Calculated properties

According to PET-OMat-S (machine-learned potential), tetragonal CoPdRuSi6 (I4mm) has a lowest optical phonon at the zone centre (negative if imaginary) of 94.02 cm⁻¹. At the DFT-PBEsol level, trigonal RhRu5 (P-3m1) shows a density of states within about 0.4 eV of the Fermi level of 0.880 states/eV per atom.